First-principles data

Al3Ni2Ru4Ti3 in #156 | OFR2 (remark: doubtful: it includes the strain energy of another functional's geometry) | energy per atom referenced to the P-3m1-ordered phase with 67% unlike pairs: 4.866 meV/atom